First-principles data

We ran HSE06+D3(BJ) on Mg4AlGa3S10 in Cm and found that its theoretical band gap is 2.55 eV.
We ran PBE0 on monoclinic Ga6As5Sb in #8 and found that its theoretical band gap is 1.41 eV.
When the orthorhombic Ti5WGe2Si2 (010) surface in #65 (thickness t = 8.7 Å) is calculated with optB88-vdW, the theoretical band gap is 0.00 eV.
We ran r²SCAN on a (10-10)-oriented slab of TaMoFe4 (t ≈ 8 Å, outermost Fe atoms replaced with Ru) (remark: doubtful) and found that its theoretical band gap is 0.00 eV.
We ran HISS on the tetragonal SrCuMnGe2 (100) surface in #119 (thickness t = 8.4 Å) and found that its theoretical band gap is 0.00 eV.
We ran HISS on monoclinic BeZn2CdSeTe3 in #8 and found that its theoretical band gap is 2.18 eV.
We ran HSE on the tetragonal ZrNbN (100) surface in #129 (thickness t = 9.9 Å) and found that its theoretical band gap is 0.00 eV.
We ran GGA-PBEsol on the (111) surface of Ca6Mg2N in Fm-3m (17.7 Å film) and found that its theoretical band gap is 0.00 eV.